The V_Se^× defect in rocksalt SeSr [#225] (32-atom cell, Se-rich) was studied in r²SCAN, where its E_form equals 5.20 eV.

Within GGA-PBEsol, the Ni_Co^× defect in CoNi3Pd4 [#166] (32-atom cell, from the pure elements) is found to have an E_form of -0.15 eV.